1. (101)-oriented alpha-cristobalite SiO2 with 4.9 Q3 Si-OH surface sites per nm², band of the torsion of OH bonded to Si (one mode per cell) at the reacting site before the step Hf-O-H* + TiCl4 → Hf-O-TiCl3* + HCl (earlier: HfCl4 binds at O-H and loses Cl as HCl, then H2O replaces the grafted group's Cl with OH, releasing HCl (three times)), cell area 1.6 nm²: r2SCAN+rVV10 participation of the named motion in the band 76 %
2. β-Si3N4(0001) (NH2: 6.0 nm⁻², NH: 6.0 nm⁻²), band of the rock of NH2 bonded to Si (the lower in wavenumber of 2 such; one mode per cell) at the reacting site after the step Ru(chd)(CO)3 → Ru(chd)(CO)2* + CO (chd = 1,3-cyclohexadiene), cell area 1.5 nm²: r2SCAN+rVV10 (remark: the product may have lower forms) participation of the named motion in the band 78 %